Ag2F (P-3m1), (11-20) surface, 7.2 Å film by PBE (remark: doubtful: it includes the strain energy of another functional's geometry) => specific surface energy 0.53 J/m²
GaAs(110) slab, 16.3 Å film by bond-order (force field) => specific surface energy 1.09 J/m²; vs experiment: surface energy 0.73 J/m² (single crystal, (110) face, indentation bend fracture)
PbSiC2 (P-4m2), Al substituting for Si, 1 in 8 by LAK (remark: doubtful: it includes the strain energy of another functional's geometry) => ΔE_sub 0.28 eV
Al₂Ru(110) slab (Fm-3m), 10.2 Å film by LDA => mean density of states in a window of roughly ±0.2 eV centred on E_F 0.450 states/eV per atom